Simulation summary

SnS₂/SbI₃ vdW heterojunction
functional: r2SCAN+rVV10 with HSE06 band edges
CBO (SnS₂ − SbI₃): -0.878 eV

tetragonal IrO₂ (110) on cubic MgO (100)
functional: r2SCAN+rVV10
remark: this method failed a lab check: work of separation
interfacial work of separation: 1.02 J/m2

junction between In₀.₉₃₇₅Ga₀.₀₆₂₅As₀.₀₆₂₅P₀.₉₃₇₅ and In₀.₈₇₅Ga₀.₁₂₅As₀.₆₈₇₅P₀.₃₁₂₅, (001) orientation, at the in-plane lattice constant of InP
functional: HSE06+SOC
CBO (In₀.₈₇₅Ga₀.₁₂₅As₀.₆₈₇₅P₀.₃₁₂₅ − In₀.₉₃₇₅Ga₀.₀₆₂₅As₀.₀₆₂₅P₀.₉₃₇₅): -0.283 eV
VBO (In₀.₉₃₇₅Ga₀.₀₆₂₅As₀.₀₆₂₅P₀.₉₃₇₅ − In₀.₈₇₅Ga₀.₁₂₅As₀.₆₈₇₅P₀.₃₁₂₅): -0.350 eV
computed E_g(In₀.₉₃₇₅Ga₀.₀₆₂₅As₀.₀₆₂₅P₀.₉₃₇₅): 1.301 eV
computed E_g(In₀.₈₇₅Ga₀.₁₂₅As₀.₆₈₇₅P₀.₃₁₂₅): 0.668 eV

Ru₃Fe/SiO₂
functional: DFT (r2SCAN)
remark: a learned potential made the glass
EWF: 4.527 eV
separated-electrode WF: 4.616 eV
unrelaxed W_ad: 1.004 J/m2

rhombohedral B₁₃C₂ (011̄2) on orthorhombic Ge₂ON₂ (110)
functional: r2SCAN+rVV10
remark: this method failed a lab check: work of separation
interfacial work of separation: 3.79 J/m2

tetragonal AgAlSe₂ (101)/cubic ZnS (100) heterointerface
functional: r2SCAN+rVV10 with HSE06 band edges
VBO (AgAlSe₂ − ZnS): 0.89 eV
CBO (AgAlSe₂ − ZnS): -0.20 eV

Fm-3m HfO2(111), distorted by relaxation, on I41/amd Mo2N(001)
functional: r2SCAN+rVV10
remark: an idealized interface; this method failed its lab check
frozen-ion inverse interfacial capacitance: -0.4 m²/F
extra SiO₂-equivalent thickness with electronic screening only: -0.1 Å

NiSb/Al₂O₃
functional: DFT (r2SCAN)
remark: a learned potential made the glass; this method failed a lab check: effective work function on HfO₂
EWF: 4.719 eV

hexagonal Ta₂AlC (0001) on top of SiC (111)B (F4̄3m)
functional: r2SCAN+rVV10 with HSE06 band edges
remark: this method failed a lab check: a barrier's change between two metals on one substrate
electron barrier height: 0.22 eV
hole barrier height: 2.00 eV

Fm-3m Cu(110) on P21/c La2SiO5(100)
functional: r2SCAN+rVV10
remark: this method failed a lab check: work of separation
interfacial work of separation: 1.11 J/m2

largely disordered HfPt/HfSiO₄, with 7 interfacial O atoms per nm²
functional: DFT (r2SCAN)
remark: a learned potential made the glass
separated-electrode WF: 4.287 eV

Na as an interstitial at the interface of Ge on Si(111), 1.95×10¹⁴ per cm²
functional: hybrid DFT (HSE06)
interface segregation energy E_seg with respect to bulk Si: -0.20 eV
interface segregation energy E_seg with respect to bulk Ge: -0.06 eV
partitioning energy (bulk Ge minus bulk Si): -0.14 eV

PtTe₂/MoSeTe vdW heterojunction
functional: r2SCAN+rVV10 with HSE06 band edges
CBO (PtTe₂ − MoSeTe): -0.412 eV

Fm-3m Rh(111) on I-42d SiO2(100)
functional: r2SCAN+rVV10 with HSE06 band edges
remark: this method failed a lab check: a barrier's change between two metals on one substrate
electron barrier height: 3.79 eV
hole barrier height: 4.03 eV

β-Al1.5Ga0.5O3/β-Al0.5Ga1.5O3 on β-Al0.5Ga1.5O3(−201)
functional: a dielectric-dependent hybrid+SOC
remark: this method failed a lab check: barrier for holes
VBO (β-Al₁.₅Ga₀.₅O₃ − β-Al₀.₅Ga₁.₅O₃): -0.351 eV

orthorhombic Pd₃S (110) on rhombohedral TiNb₃O₆ (101̄1)
functional: r2SCAN+rVV10
minimum atom–atom distance between film and substrate: 2.05 Å
interface dipole barrier: 0.30 eV

P63/mmc Ta2AlC(0001) on I4/mcm CuAl2(110)
functional: r2SCAN+rVV10
interfacial work of separation: 3.91 J/m2
minimum atom–atom distance between film and substrate: 2.65 Å
work function of Ta₂AlC minus that of CuAl₂: 0.54 eV

orthorhombic Co₂Si (101) on top of tetragonal AlInAs₂ (100) [zincblende (110)]
functional: r2SCAN+rVV10 with HSE06 band edges
remark: this method failed a lab check: a barrier's change between two metals on one substrate
electron barrier height: 0.52 eV
hole barrier height: 0.88 eV

P_Si substitutional impurity at the interface between TiC(111) and 4H-SiC(0001̄), 3.05×10¹⁴ cm⁻²
functional: DFT (r2SCAN)
remark: a nearly equal site gives another shift; the Fermi level reaches a band edge; an idealized interface; this method failed its lab check on Si and Ge
ΔΦ_Bn (doped − undoped): -0.50 eV

NiP₃/β-Ga₂O₃ (100) contact
functional: DFT (r2SCAN)
specific interfacial energy: 1.68 J/m2

junction between In₀.₂₅Ga₀.₇₅As₀.₅P₀.₅ and GaAs, (001) orientation, at the in-plane lattice constant of GaAs
functional: HSE06+SOC
CBO (GaAs − In₀.₂₅Ga₀.₇₅As₀.₅P₀.₅): -0.044 eV
VBO (In₀.₂₅Ga₀.₇₅As₀.₅P₀.₅ − GaAs): -0.208 eV
computed E_g(In₀.₂₅Ga₀.₇₅As₀.₅P₀.₅): 1.556 eV
computed E_g(GaAs): 1.304 eV

P3121 GeO2(10-10) on I41/amd TiO2(101)
functional: r2SCAN+rVV10 with HSE06 band edges
VBO (GeO₂ − TiO₂): -0.84 eV
CBO (GeO₂ − TiO₂): 1.00 eV

Sc3Si on amorphous Al2O3
functional: r2SCAN with HSE06 band edges
remark: a learned potential made the glass; doubtful
hole barrier height: 4.923 eV

V₃Si/ZrO₂
functional: r2SCAN with HSE06 band edges
remark: a learned potential made the glass; doubtful
hole barrier height: 3.936 eV

tetragonal AlInAs₂ (112) [zincblende (110)] on tetragonal ZnGeAs₂ (110), lattice match 2
functional: r2SCAN+rVV10
interfacial work of separation: 1.61 J/m2
d_min across the interface: 2.41 Å
interface dipole potential step: -0.17 eV

I41/amd Sn(101) on P-3m1 AgScSe2(10-10)
functional: r2SCAN+rVV10
minimum atom–atom distance between film and substrate: 2.73 Å

Y_Mo at the MoSi₂(110)/Si(001) interface, 1.12×10¹⁴ cm⁻²
functional: hybrid DFT (HSE06)
remark: another sort of site lies lower; an idealized interface; the same calculation in r2SCAN failed its lab check
energy difference ΔE for Si-site substitution in the first MoSi₂ atomic layer, measured from the main interface site: -1.38 eV
ΔE (substituting for Mo in MoSi₂ atomic layer 2, relative to the main interface site): 0.00 eV
dopant energy on the Mo sublattice deep inside MoSi₂, relative to the primary interface site: 2.77 eV

tetragonal CdSnP₂ (100)/cubic CuBr (100) heterointerface, lattice match 2
functional: r2SCAN+rVV10
remark: not checked against measurements
VBO (CdSnP₂ − CuBr): -0.05 eV
CBO (CdSnP₂ − CuBr): -0.09 eV

crystalline AlNb/Al₂O₃, with 4.5 interfacial O atoms per nm²
functional: r2SCAN with HSE06 band edges
remark: a learned potential made the glass; doubtful
hole barrier height: 4.32 eV

Re on AlGaN2(000-1)
functional: r2SCAN with HSE06 band edges
remark: this method failed its lab check
electron barrier height: 1.51 eV
hole barrier height: 2.68 eV

monoclinic Pd₅B₂ (100) on cubic CoSi₂ (111)
functional: r2SCAN+rVV10
interfacial work of separation: 3.21 J/m2
minimum atom–atom distance between film and substrate: 2.25 Å
work function of Pd₅B₂ minus that of CoSi₂: -0.40 eV

rhombohedral NiS (022̄1) on cubic K₂SnCl₆ (110)
functional: r2SCAN+rVV10
remark: this method failed a lab check: work of separation
interfacial work of separation: 0.23 J/m2